DFT results

crystal  case  functional  remark  result
gaseous S2Cl2  name: disulfur dichloride  r²SCAN-D4//ωB97X-D3(BJ)  this method's mean absolute error is over its lab check's limit  ionisation energy (vertical) 9.68 eV; adiabatic electron affinity 2.29 eV
gaseous FeCl2(CO)2  name: dicarbonyldichloroiron  ωB97M-V//ωB97X-D3(BJ)  not checked against measurements  ionisation energy (vertical) 9.39 eV; vertical electron affinity 1.69 eV; adiabatic electron affinity 2.36 eV; anion VDE 3.05 eV
gaseous ZnCl2(AsH3)  name: (arsine)dichlorozinc  ωB97M-V//ωB97X-D3(BJ)  not checked against measurements  ionisation energy (vertical) 10.41 eV; vertical electron affinity 0.05 eV; adiabatic electron affinity 0.92 eV; anion VDE 2.27 eV
gaseous Hf(NH2)2  name: diamidohafnium  PBE0-D3(BJ)//ωB97X-D3(BJ)  not checked against measurements; the spin-orbit correction may lower a closed shell slightly too much  ionisation energy (vertical) 6.40 eV; adiabatic IP 6.10 eV
gaseous PF3  name: phosphorus trifluoride  PBE0-D3(BJ)//ωB97X-D3(BJ)  -  ionisation energy (vertical) 12.03 eV
gaseous SnH2(NH3)  name: amminedihydridotin  r²SCAN-D4//ωB97X-D3(BJ)  not checked against measurements  ionisation energy (vertical) 7.65 eV; adiabatic IP 7.23 eV; adiabatic EA (anion relaxes to weakly associated fragments) 0.68 eV; vertical detachment energy (VDE) of the anion as a loosely bound fragment complex 1.54 eV
gaseous ReO2Me  name: methyldioxorhenium  PBE0-D3(BJ)//ωB97X-D3(BJ)  -  ionisation energy (vertical) 9.15 eV
gaseous CoCl(OH)  name: chloro(hydroxo)cobalt  r²SCAN-D4//ωB97X-D3(BJ)  not checked against measurements  ionisation energy (vertical) 9.58 eV; adiabatic IP 9.45 eV; vertical electron affinity 1.73 eV; adiabatic electron affinity 1.91 eV; anion VDE 2.15 eV